Calculated properties

Mo6CuPt (Pm-3) was studied in EAM (force field), where its bulk modulus equals 225 GPa.

Mo3As (Pm-3n) was studied in SevenNet-0 (machine-learned potential), where its bulk modulus equals 223 GPa.

Within rev-vdW-DF2, Rb2KRhCl6 (P-3m1) is found to have a bulk modulus of 11 GPa.

Zr2Ta4Mo2SiGe3 (C2) was studied in PET-OMAD-S (machine-learned potential), where its bulk modulus equals 177 GPa.

Within DFT (PBEsol), ordered Cr3Sn0.75Si0.25 (Fm-3) is found to have a bulk modulus of 217 GPa.

Within PET-OMat-S (machine-learned potential), RuNi3Cu2 (P3m1) is found to have a bulk modulus of 191 GPa.

Mg4Pt5Al (P4/mmm) was studied in DFT (PBEsol), where its bulk modulus equals 145 GPa.

RbTlCdSe2 (C2/m) was studied in DFT (PBEsol), where its bulk modulus equals 13 GPa.